First-principles data

Task: estimate the r2SCAN result for TiTaFe2 (P4/mmm).
Answer: wavelength (dip in reflectance) 420 nm and reflectance (dip in reflectance) 51 %

Task: estimate the r²SCAN+rVV10 result for BaTaP (P4/nmm).
Answer: wavelength (dip in reflectance) 630 nm and reflectance (dip in reflectance) 32 %

Task: estimate the r2SCAN result for Ba4NiGa3 (Pmm2).
Answer: wavelength (dip in reflectance) 740 nm and reflectance (dip in reflectance) 44 %

Task: estimate the r2SCAN result for CrRh2Zn (Fm-3m).
Answer: wavelength (dip in reflectance) 390 nm and reflectance (dip in reflectance) 54 %

Q: What does r2SCAN give for LaNiAs (P6_3/mmc)?
A: The wavelength (dip in reflectance) is 720 nm and the reflectance (dip in reflectance) is 40 %.

Task: estimate the r2SCAN result for BaZnGa (C2/m).
Answer: wavelength (dip in reflectance) 660 nm and reflectance (dip in reflectance) 44 %

Q: What does r2SCAN give for PtCuAg (I4mm)?
A: The wavelength (dip in reflectance) is 700 nm and the reflectance (dip in reflectance) is 59 %.

Q: What does r2SCAN give for La2Ni4P3 (I-4m2)?
A: The wavelength (dip in reflectance) is 440 nm and the reflectance (dip in reflectance) is 40 %.

Task: estimate the r2SCAN result for Cu3SbS4 (P-43m).
Answer: wavelength (dip in reflectance) 500 nm and reflectance (dip in reflectance) 22 %

Q: What does r2SCAN give for TaRu2Pt (P4/mmm)?
A: The wavelength (dip in reflectance) is 740 nm and the reflectance (dip in reflectance) is 53 %.

Q: What does r2SCAN give for VGaAl2 (I4/mmm)?
A: The wavelength (dip in reflectance) is 390 nm and the reflectance (dip in reflectance) is 50 %.

Q: What does r2SCAN give for TaCuZn2 (P4mm)?
A: The wavelength (dip in reflectance) is 630 nm and the reflectance (dip in reflectance) is 44 %.